Simulation summary

We ran LDA on Mg2Zn [C2/c] (remark: doubtful: it includes the strain energy of another functional's geometry) and found that its formation energy is 0.02 eV/atom. When Mg2SiGeO6 [Cm] is calculated with AM05, the calculated band gap is 3.05 eV. When the (100) surface of TiNbO4 [P-421m] (4.7 Å film) is calculated with LDA, the electron work function is 4.44 eV. We ran RPBE on the (001) face of monoclinic HfZrO4 (HZO) [P21/m, no. 11] (7.1 Å thick) (remark: doubtful: the cells may differ in a second way, such as a distortion that only some of them made, so their differences needn't come from the stated change) and found that its ionization energy is 5.64 eV.